First-principles data

Formula  Symmetry  Case  Theory  Result
germanium diselenide  P-3m1, No. 164  2D form, 4 ML  PBE+D3(BJ)  density of states within about 0.2 eV of the Fermi level 0.271 states/eV per atom
B2Te5  I4/m, No. 87  neutral copper interstitial, 28-atom supercell, Te-rich conditions  PET-MAD-S 1.6+D3(BJ) (machine-learned potential)  formation energy 0.30 eV